First-principles data

Compound & Symmetry & Theory & Result \\
\hline
VCuAl & P4/nmm, No. 129 & PBEsol & elastic constant C33 241.3 GPa; elastic constant C44 101.3 GPa; isotropic Poisson ratio (VRH) 0.280; polycrystalline longitudinal sound velocity 6.543 km s⁻¹; speed of sound (shear waves, polycrystal) 3.618 km s⁻¹; θD from elastic constants 509.5 K \\
HfTiSi & P4/nmm & PBEsol & elastic constant C33 312.8 GPa; elastic constant C44 95.20 GPa; isotropic Poisson ratio (VRH) 0.297 \\
NbW₂Ge₂Si₄ & I4mm, No. 107 & PBEsol & elastic constant C33 452.0 GPa; elastic constant C44 193.9 GPa; isotropic Poisson ratio (VRH) 0.179; polycrystalline longitudinal sound velocity 6.726 km s⁻¹; speed of sound (shear waves, polycrystal) 4.207 km s⁻¹; θD from elastic constants 569.8 K \\
RhAg₈ & I4/mmm, No. 139 & PBEsol & elastic constant C33 161.0 GPa; elastic constant C44 55.87 GPa; ω_max(Γ) of the simulation cell 171.5 cm⁻¹; isotropic Poisson ratio (VRH) 0.369; polycrystalline longitudinal sound velocity 4.074 km s⁻¹; speed of sound (shear waves, polycrystal) 1.854 km s⁻¹ \\
Ba₂PtPdGa₆ & R3̄m, No. 166 & PBEsol & elastic constant C33 135.6 GPa; elastic constant C44 42.95 GPa; isotropic Poisson ratio (VRH) 0.282; polycrystalline longitudinal sound velocity 4.075 km s⁻¹; speed of sound (shear waves, polycrystal) 2.245 km s⁻¹; θD from elastic constants 265.9 K \\
Sc6CuSe2 & P-62m & r²SCAN & elastic constant C33 124.0 GPa; elastic constant C44 64.22 GPa; isotropic Poisson ratio (VRH) 0.248; polycrystalline longitudinal sound velocity 5.637 km s⁻¹; speed of sound (shear waves, polycrystal) 3.262 km s⁻¹; θD from elastic constants 398.2 K \\
ScCu₅ & P6/mmm, No. 191 & HSEsol & elastic constant C33 226.6 GPa; elastic constant C44 40.00 GPa; isotropic Poisson ratio (VRH) 0.325 \\
SnPt₃S₈ & P3̄m1, No. 164 & rVV10 & elastic constant C33 32.61 GPa; elastic constant C44 19.62 GPa; ω_max(Γ) of the simulation cell 317.4 cm⁻¹; SnS₂–PtS₂ mixing energy (P3̄m1 endmembers as reference) -13.38 meV atom⁻¹; isotropic Poisson ratio (VRH) 0.238 \\
Ti₂Mn₃Si & P6₃/mmc, No. 194 & r²SCAN & elastic constant C33 390.5 GPa; elastic constant C44 97.74 GPa; isotropic Poisson ratio (VRH) 0.287; polycrystalline longitudinal sound velocity 7.666 km s⁻¹; speed of sound (shear waves, polycrystal) 4.190 km s⁻¹; θD from elastic constants 598.7 K \\
Zr8NO2 & P-3m1 & PBEsol & elastic constant C33 154.4 GPa; elastic constant C44 54.74 GPa; isotropic Poisson ratio (VRH) 0.383; polycrystalline longitudinal sound velocity 5.221 km s⁻¹; speed of sound (shear waves, polycrystal) 2.274 km s⁻¹; θD from elastic constants 291.6 K \\
WPtCu & P4/nmm, No. 129 & PBEsol & elastic constant C33 316.5 GPa; elastic constant C44 115.4 GPa; isotropic Poisson ratio (VRH) 0.314; polycrystalline longitudinal sound velocity 4.721 km s⁻¹; speed of sound (shear waves, polycrystal) 2.457 km s⁻¹; θD from elastic constants 339.6 K \\
Ti₅AlPb₂ & I4/mcm, No. 140 & PBEsol & elastic constant C33 190.8 GPa; elastic constant C44 54.46 GPa; isotropic Poisson ratio (VRH) 0.273; polycrystalline longitudinal sound velocity 5.016 km s⁻¹; speed of sound (shear waves, polycrystal) 2.802 km s⁻¹; θD from elastic constants 353.8 K \\
SrLa₂Cu₆ & P6/mmm, No. 191 & PBEsol & elastic constant C33 71.48 GPa; elastic constant C44 23.07 GPa; isotropic Poisson ratio (VRH) 0.367; polycrystalline longitudinal sound velocity 3.704 km s⁻¹; speed of sound (shear waves, polycrystal) 1.698 km s⁻¹; θD from elastic constants 209.2 K \\
Sc4IrNi2Cu & R-3m & PBEsol & elastic constant C33 202.1 GPa; elastic constant C44 54.37 GPa; isotropic Poisson ratio (VRH) 0.306 \\
Cs₄MgP₂ & R3̄m, No. 166 & r²SCAN & elastic constant C33 29.25 GPa; elastic constant C44 3.16 GPa; isotropic Poisson ratio (VRH) 0.328; polycrystalline longitudinal sound velocity 2.492 km s⁻¹; speed of sound (shear waves, polycrystal) 1.262 km s⁻¹; θD from elastic constants 117.2 K \\
NiAg8 & I4/mmm & PBEsol & elastic constant C33 152.8 GPa; elastic constant C44 61.54 GPa; isotropic Poisson ratio (VRH) 0.362; polycrystalline longitudinal sound velocity 4.091 km s⁻¹; speed of sound (shear waves, polycrystal) 1.904 km s⁻¹; θD from elastic constants 253.7 K \\
Nb8CN4 & P4/mmm & PBEsol & elastic constant C33 518.7 GPa; elastic constant C44 107.2 GPa; isotropic Poisson ratio (VRH) 0.295 \\
Ba₂Sr₄Bi₃O₂ & I4/mmm, No. 139 & PBEsol & elastic constant C33 57.53 GPa; elastic constant C44 13.34 GPa; isotropic Poisson ratio (VRH) 0.301; polycrystalline longitudinal sound velocity 3.114 km s⁻¹; speed of sound (shear waves, polycrystal) 1.660 km s⁻¹; θD from elastic constants 174.3 K \\
ZrTi3Mn2 & P4/mmm & PBEsol & elastic constant C33 201.5 GPa; elastic constant C44 25.83 GPa; isotropic Poisson ratio (VRH) 0.366; polycrystalline longitudinal sound velocity 5.622 km s⁻¹; speed of sound (shear waves, polycrystal) 2.586 km s⁻¹; θD from elastic constants 352.4 K \\
Au₆InSb & P6̄m2, No. 187 & PBEsol & elastic constant C33 166.1 GPa; elastic constant C44 24.24 GPa; ω_max(Γ) of the simulation cell 142.9 cm⁻¹; isotropic Poisson ratio (VRH) 0.460; polycrystalline longitudinal sound velocity 3.021 km s⁻¹; speed of sound (shear waves, polycrystal) 0.827 km s⁻¹ \\
TaWGe & P-62m & PBEsol & elastic constant C33 332.4 GPa; elastic constant C44 139.1 GPa; isotropic Poisson ratio (VRH) 0.302; polycrystalline longitudinal sound velocity 5.058 km s⁻¹; speed of sound (shear waves, polycrystal) 2.694 km s⁻¹; θD from elastic constants 357.7 K \\
Nb₂BAs & P6₃/mmc, No. 194 & PBEsol & elastic constant C33 366.9 GPa; elastic constant C44 199.0 GPa; isotropic Poisson ratio (VRH) 0.237; polycrystalline longitudinal sound velocity 6.991 km s⁻¹; speed of sound (shear waves, polycrystal) 4.106 km s⁻¹; θD from elastic constants 555.0 K \\
Ba₂IrGaN & P4/mmm, No. 123 & PBEsol & elastic constant C33 324.4 GPa; elastic constant C44 22.91 GPa; isotropic Poisson ratio (VRH) 0.345 \\
Zr₄CN & I4₁md, No. 109 & PBEsol & elastic constant C33 335.5 GPa; elastic constant C44 104.3 GPa; isotropic Poisson ratio (VRH) 0.277; polycrystalline longitudinal sound velocity 6.680 km s⁻¹; speed of sound (shear waves, polycrystal) 3.711 km s⁻¹; θD from elastic constants 486.4 K \\